Simulation summary

crystal, symmetry, case, method, remark, result
Sr4Ru2CoNiSi4, I-42m, -, r2SCAN+rVV10, -, mean atomic volume 23.7 Å3/atom
Zr4ZnGa, P4/mcc, "neutral Zn-on-Zr antisite defect, 24-atom supercell, referenced to the pure elements", LDA, doubtful: it includes the strain energy of another functional's geometry, ΔEf 1.08 eV